Calculated properties

Crystal, Space group, Case, Theory, E_strained − E_unstrained [meV atom⁻¹], "Average in-plane normal stress (+ tensile, − compressive) [GPa]"
Ba2OTe, R-3m, +0.75% biaxial strain in the (11-20) plane, GGA-PBE, 0.332, 0.230
CuYLaO₄, "Aem2, orthorhombic", +2.4% biaxial strain in the (010) plane, MACE-MPA-0 (machine-learned potential), 10.23, 4.990